DFT results

Formula; System; Method; Remark; Free surface segregation energy, bulk RhAl substitutional site → RhAl fracture surface (negative when surface-bound) [eV]
Cl-for-Al substitution at the coincidence-site-lattice interface of RhAl(110) with O-terminated α-quartz SiO2(0001); one solute per 1.25 nm² of interface, lattice-matched at 10:6 surface cells with a 0° twist, mismatch strain of 0.9% and -1.1% taken up by SiO2; r2SCAN meta-GGA; "not checked against measurements; an idealized interface, with no sites tried inside the SiO2; the partner has distorted; a lower structure may exist; a lower, rearranged form isn't counted; the conductor would break within itself first; the fracture surfaces are metastable; the bare oxygen-rich face may have a lower form"; -6.82